First-principles data

triclinic C14H28Li4O20 in P-1
functional: r2SCAN+rVV10 shifted to the HSE06 gap
refractive index at 589 nm (at 50° from a): 1.53
refractive index at 589 nm (at 41° from a): 1.79
refractive index at 589 nm (at 31° from c): 1.80

hexagonal ScPt3Ga2 in P63/mmc
functional: DFT (r2SCAN)
mean Bader basin volume (Sc): 10.3 Å³
mean Bader basin volume (Pt): 20.5 Å³
mean Bader basin volume (Ga): 12.1 Å³

NiAs-type NiSb
functional: DFT (r2SCAN)
interband ε2 (3 eV): 13
interband ε2 (5 eV): 7.9

tetragonal La2Pd3AlSi4 in P-4m2
functional: DFT (r2SCAN)
field gradient Vzz (La): 5.87 ×10²¹ V/m²
field gradient's asymmetry (La): 0.47
quadrupole coupling size (La): 29.2 MHz
highest NQR line (La): 6.13 MHz
field gradient Vzz (Al): -1.60 ×10²¹ V/m²
field gradient's asymmetry (Al): 0.00

RhAl2 in I4/mmm
functional: DFT (r2SCAN)
mean Bader basin volume (Rh): 26.1 Å³
mean Bader basin volume (Al): 7.9 Å³

monoclinic Na3NdHo2Se6 in C2/m
functional: r2SCAN+rVV10
volume: 25 Å³/atom

orthorhombic CoIrPd in Pmmn
functional: DFT (r2SCAN)
electrons per atom (filled shells, Co 3d): 7.6
band centre from the Fermi level (filled shells, Co 3d): -2.60 eV
electrons per atom (filled shells, Ir 5d): 7.9
band centre from the Fermi level (filled shells, Ir 5d): -3.82 eV
electrons per atom (filled shells, Pd 4d): 9.3
band centre from the Fermi level (filled shells, Pd 4d): -3.16 eV

MoCr4Ir in F-43m
functional: DFT (r2SCAN)
field gradient Vzz (Mo): -0.09 ×10²¹ V/m²
field gradient's asymmetry (Mo): 0.00
quadrupole coupling size (Mo): 0.047 MHz
highest NQR line (Mo): 0.014 MHz
field gradient Vzz (Cr): -2.07 ×10²¹ V/m²
field gradient's asymmetry (Cr): 0.08